Q: What does PBEsol give for a Sc-on-vanadium substitution in MgV2O6 in No. 12 (1-in-6 replacement) (remark: doubtful: the run may have ended in a false, metastable or unconverged electronic or spin state)?
A: The net μ_spin per cell is 2 μ_B and the largest single-site spin moment (m_max) is 0.924 μ_B.

Q: What does HSE06 give for SbVO4 in No. 88?
A: The ρ is 5.457 g/cm³, the mean NN distance is 1.823 angstrom, the a-axis length is 5.039 angstrom, the lattice constant c is 11.35 angstrom and the mean Sb–neighbor distance (8 nearest neighbors) is 2.392 angstrom.
In the lab, SbVO4 (P42/mnm) shows a density of 5980 kg/m³.

Task: estimate the HSE06 result for a Cd-on-Gd substitution in M-type GdTaO4 in No. 15 (1-in-4 replacement).
Answer: theoretical largest Eg near the Fermi energy 4.950 eV, theoretical energy of the lowest unoccupied state relative to the highest occupied state 0.219 eV, net μ_spin per cell 20 μ_B and largest single-site spin moment (m_max) 6.935 μ_B

Task: estimate the HSE12 result for a 2D sheet of CdHgTe2 in No. 14 (3-layer stack).
Answer: ionization potential 5.83 eV